Computed values

We ran r2SCAN meta-GGA on a Cu_Mg center in MgLa2MnO6 (magnesium lanthanum manganese oxide) (R-3, No. 148) (1 in 4) and found that its a-axis length is 5.514 Å, its c-axis length is 13.26 Å, its mean dopant–neighbour distance over the 6 closest atoms is 2.028 Å and its ΔV/V (per-atom volumes) is -0.035 %.